| crystal | space group | system | method | result |
|---|---|---|---|---|
| Pt-In compound Pt4In | I4/m | (100) facet, 9.4 Å film | r2SCAN+SOC | work function 5.02 eV |
| HNbS2 | R3m | nanosheet, 3 layers | HSE06+D3 | calculated band gap 2.62 eV |